Simulation summary

| Crystal | Space group | System | Functional | Remark | Result |
|---|---|---|---|---|---|
| gas-phase dissociation c-C4H2F6⁺ (rearranged) → C4H2F5 (SMILES F[C]1CC(F)(F)C1(F)F) + F⁺ | - | parent molecule: 1,1,2,2,3,3-hexafluorocyclobutane | ωB97M-V//ωB97X-D3(BJ) | not checked against measurements | dissociation energy D_0 11.79 eV |
| amorphous In-Zn-O with In:Zn = 1:2 | - | Zn atom (bonded to 3 O; 3.28 Å from the defect) at interstitial H (charge +1; as a hydroxyl; nearest metals Zn at 2.3 Å, In at 2.6 Å, In at 2.8 Å, In at 2.9 Å and Zn at 3.2 Å) | LAK on r2SCAN geometries | such values missed their lab check; a learned potential made the glass | ⁶⁷Zn NMR quadrupolar coupling parameter C_Q 55.4 MHz |
| monoclinic (P21/c) Hf0.5Zr0.5O2 with Ti on 18.8% of the cation sites | - | stress-free, one quasi-random Hf13Zr13Ti6O64 cell | r2SCAN+rVV10 | - | effective coordination number (ECN) of O 3.3; d<sub>mean</sub>(O), bond length 2.103 angstrom |
| amorphous In-Zn-O with In:Zn = 1:1 | - | O atom (neighbours In at 2.09 Å (which has 5 O), In at 2.19 Å (6 O), In at 2.28 Å (6 O), In at 2.34 Å (5 O); 2.37 Å from the defect) at an O vacancy (charge +2; the missing O was bonded to 3 In and 1 Zn; nearest metals Zn at 2.1 Å, In at 2.2 Å, In at 2.5 Å, In at 2.7 Å and Zn at 3.4 Å) | HSE06 ΔSCF on r2SCAN geometries | not checked against measurements; a learned potential made the glass; without the cell's charged background, about 0.2 eV higher per unit of positive charge | core-electron binding energy shift ΔCEBE of O 1s from the O mean in the defect-free film 0.28 eV |
| a-WO<sub>3</sub> with 4.1 OH/nm² (W native oxide model) | - | reaction SiMe3(NMe2) → SiMe3* + NMe2* (SiMe3(NMe2) = (dimethylamino)trimethylsilane), 1.46 nm² cell, gas at 10 Pa | transition-state theory on HSE06-D3(BJ)//r2SCAN+rVV10 | r2SCAN+rVV10 missed its lab check on sticking probabilities; one patch of a glass that a learned potential made; with estimated vibrations | log10 of the rate constant from the adsorbed state in s⁻¹ at 250 °C 6.8 |
| Cu | Fm-3m | Mg-B pair (Mg on Cu's site and interstitial B), 108-site supercell | r2SCAN | not checked against measurements; the lone B has another site of nearly the same energy | binding energy of the lowest-energy configuration found (positive = attractive) 0.190 eV |
| Ti-doped ZnO (P63mc, 6.25% of Zn sites substituted, 2.6×10²¹ cm⁻³) | - | periodic array of neutral dopants, at the undoped r2SCAN lattice, no spin-orbit coupling | HSE06 on r2SCAN geometries | not checked against measurements | mean energy of the lowest majority-spin Ti d level in the conduction band (above the valence band edge) 3.11 eV; bottom of the lowest majority-spin Ti d level in the conduction band (above the valence band edge) 3.03 eV; top of the lowest majority-spin Ti d level in the conduction band (above the valence band edge) 3.12 eV; fractional occupation of the lowest-energy majority-spin Ti d level in the CB 100 %; share on Ti of the lowest majority-spin Ti d level in the conduction band 85 % |
| aqueous half-reaction [IrCl(H2O)5]³⁺ + e⁻ ⇌ [IrCl(H2O)5]²⁺ | - | - | LC-ωPBE-D3(BJ)/SMD//B3LYP-D4 with no outer waters and a literature proton hydration energy | the same calculation in ωB97M-V/SMD missed its lab check; the method's mean absolute error on like measurements is 0.44 V; a structure keeps a stray imaginary mode | standard electrode potential vs SHE 2.78 V |
| Si(100)-(2×1), with one H on each dimer atom | - | C atom (in C5H13AlO; bonded to 3 H and Al; one of 2 alike) of reacted AlMe2(OiPr) (inserted into a surface Si-Si bond), coverage 0.85 per nm² | r2SCAN+rVV10 | other products may be lower | smallest bond length d(C–H) 1.09 angstrom; max. C-H bond distance 1.10 angstrom; bond distance R(C–Al) 1.97 angstrom; height above the topmost non-hydrogen atom of the adsorbate-free surface 3.2 angstrom |
| a-InGaZnO (In:Ga:Zn = 2:3:1) | - | Ga atom (bonded to 4 O; 3.53 Å from the defect) at an O vacancy holding one H (charge +1; as H on metal; the missing O was bonded to 1 In and 2 Ga; nearest metals Ga at 2.0 Å, In at 2.0 Å, Ga at 2.4 Å, Ga at 3.5 Å and Zn at 3.5 Å) | r2SCAN | not checked against measurements; a learned potential made the glass; without the cell's charged background, about 0.2 eV higher per unit of positive charge; with the core hole its sign may differ | ΔE<sub>B</sub>(Ga 1s, initial state) with respect to the pristine-film Ga average -0.16 eV; change in the atom's initial-state Ga 1s binding energy on introducing the defect 0.08 eV |
| amorphous In-Ga-O with In:Ga = 2:1 | - | In atom (bonded to 5 O; 3.28 Å from the defect) at an O vacancy (charge +2; the missing O was bonded to 1 In and 2 Ga; nearest metals Ga at 2.1 Å, In at 2.4 Å, Ga at 2.6 Å, In at 3.3 Å and In at 3.3 Å) | r2SCAN | such values missed their lab check, which had only other elements; a learned potential made the glass | quadrupole coupling constant C_Q of ¹¹⁵In 223 MHz; η (EFG) 0.43 |
| amorphous InGaZnO4 | - | O atom (bonded to 1 In, 1 Ga and 1 Zn; 3.69 Å from the defect) at interstitial H (charge -1; as a hydroxyl; nearest metals Zn at 2.4 Å, Ga at 2.4 Å, Zn at 2.5 Å, In at 2.7 Å and In at 2.8 Å) | HSE06 on r2SCAN geometries | such values missed their lab check; a learned potential made the glass; metals trap two of the electrons, and in HSE06 such forms are almost never as stable as charge +1 | C_Q(¹⁷O) 5.09 MHz |
| [Zr(C<sub>3</sub>H<sub>2</sub>O<sub>4</sub>)<sub>2</sub>(H<sub>2</sub>O)<sub>4</sub>] in water | - | square antiprismatic, singlet, ligand bound by 4 carboxyl O; ligand, in any protonation state: malonate | ωB97M-V/SMD//B3LYP-D4 with no outer waters | - | HOMO energy -10.080 eV; ε<sub>LUMO</sub> (orbital may be diffuse) 0.497 eV; ΔE<sub>solv</sub> (continuum model) -368.9 kJ mol⁻¹; magnitude of the dipole moment 29.24 D |
| Mg/Ti co-substituted wurtzite Al<sub>0.67</sub>Sc<sub>0.33</sub>N with cation-site fractions of 2.08% Mg and 2.08% Ti | - | stress-free, one quasi-random Al30Sc16TiMgN48 cell | r2SCAN+rVV10 | - | longitudinal wave velocity along the c axis at constant electric displacement 8.68 km s⁻¹ |
| CH<sub>2</sub>CHCHCH<sub>2</sub>* → CH<sub>2</sub>CHCCH<sub>2</sub>* + H* on Ir(111) | - | - | RPBE//rev-vdW-DF2 | - | reaction barrier measured from the adsorbed reactant 0.34 eV; saddle-point energy with respect to the gaseous reactant -0.68 eV |
| the gas-phase dissociative electron attachment e⁻ + ZnMe(NEtMe) → ZnMe + NEtMe⁻ | - | - | ωB97M-V//ωB97X-D3(BJ) | not checked against measurements | minimum energy thermochemically required for the reaction at 0 K 2.43 eV |